Simulation summary

HSE06 hybrid DFT gives the (110) facet of Fr3Bi [Fm-3m, No. 225] (13.3 Å film) (remark: doubtful: the gap is so narrow that the bands may be crossed or inverted) a computed min. direct gap of 0.250 eV.

DFT-LDA predicts that a neutral sulfur vacancy (V(S)) in BiSAt [P21/m, No. 11] (24-atom cell) has a computed widest band gap in the vicinity of the Fermi level of 0.730 eV and a computed energy separation between the highest filled and lowest empty states of 0.730 eV.

DFT (PBEsol) predicts that a neutral tin-on-lead antisite defect (Sn(Pb)) (site 3 of 3) in Pb6SnS7 [Immm, No. 71] (28-atom cell, from the pure elements) (remark: doubtful: it relaxed to a cell whose proportions differ from the given one's by over 8%) has a formation energy E_f of 0.21 eV.

r2SCAN+SOC predicts that Ge substituting for In in SrIr2In2 [I4/mmm] (1 in 10) has a density of states within about 0.4 eV of the Fermi energy of 0.507 states/eV per atom.

HSE06 hybrid DFT gives the (110) facet of tetragonal AgInSe2 (4.3 Å film) an E_vac − E_CBM of 3.70 eV.

BLYP gives a neutral indium-on-tin antisite defect (In(Sn)) in Ag3In4Sn [P3m1, No. 156] (32-atom cell, from the pure elements) (remark: doubtful: it includes the strain energy of another functional's geometry) a formation energy E_f of -0.34 eV.

vdW-DF-cx gives a thin (001)-oriented layer of SrMgZn (about 8 Å thick (on the ordered crystal's own axes)) a density of states within about 0.2 eV of the Fermi energy of 0.572 states/eV per atom.

PBEsol+DMFT gives Y3Fe2Ge7 [P2/m, No. 10] a long-time d-shell moment in the paramagnet (maximum over sites) of 0.295 Bohr magnetons and a max. instantaneous d moment of 1.712 Bohr magnetons.